We ran DFT (PBEsol) on Mn substituting for Ru at the Σ7 (321)[-111] symmetric tilt grain boundary in CsCl-type RuAl (1.0 solute atoms per nm²) (remark: not checked against measurements) and found that its most-stable-site segregation energy, bulk RuAl same-site reference, negative when bound is -0.26 eV.